First-principles data

At the RPBE//rev-vdW-DF2 level, the reaction CH2NH* → CH2N* + H* on Si-terminated ZrSi2(021) (axes c < a < b) (remark: not checked against measurements) shows a surface reaction energy ΔE, each adsorbate in its own cell of -0.22 eV.